Calculated properties

S_O defect near the amorphous HfO2/1L MoS2 interface, site in the amorphous HfO2 film, 0.9 Å off interface 2, CN = 3 (Hf)
functional: HSE06+D3(BJ)
remark: one site in one model; a metastable level; a nearby site is lower; a lower state of another sort isn't counted; includes a wider rearrangement of the stack; this method missed its lab check; includes rebonding
vertical level above valence band of monolayer MoS2 (charge +1 to +2): 0.43 eV
relaxation energy after the vertical transition (charge +1 to +2): 1.69 eV
mass-weighted displacement ΔQ between the charge states (+2/+1): 15.1 amu^½ Å